HSE06 predicts that BaCo4LuO7 (Pna21, no. 33) has a calculated Eg of 1.9 eV.

HSE06 gives C13H11BrO5 (P-1, no. 2) a calculated Eg of 3.3 eV.

r2SCAN+rVV10 predicts that Cl8CsNpZn2 (R-3, no. 148) has a calculated Eg of 1.9 eV.

HSE06 gives C10H9BrO5 (P-1, no. 2) a calculated Eg of 3.7 eV.

HSE06 gives magnesium zirconate (MgZrO3) (Pnma, no. 62) a calculated Eg of 5.7 eV.

HSE06 gives caesium sesquioxide (Cs4(O2)3) (P1, no. 1) a calculated Eg of 0.0 eV.

HSE06 gives AcCrO6Te (P312, no. 149) a calculated Eg of 4.1 eV.

HSE06 predicts that F7K3Mg2 (I4/mmm, no. 139) has a calculated Eg of 9.0 eV.